DFT results

DFT (r2SCAN) run on Zr5Ru4In (space group P4/mmm) finished: ΔE_f = -0.64 eV/atom
PBE+U run on In₃V₂O₉ (space group No. 4) finished: net magnetization = 0.07 μB/atom
LAK run on Pb3SnSe4 (space group C2/m) (remark: doubtful: it includes the strain energy of another functional's geometry) finished: ΔE_f = -0.56 eV/atom
DFT (PBEsol) run on BiCoNb₃ (space group No. 11) (remark: without LO-TO splitting) finished: top zone-centre optical mode = 328 1/cm